Simulation summary

## Cl5GaNa4 [C2/m]
PET-MAD-S 1.6 (machine-learned potential) results
elastic-constant Debye temperature TD: 277.7 K

## Hg2MgSSe2 [P3m1]
DFT (PBEsol) results
E_form: -0.46 eV/atom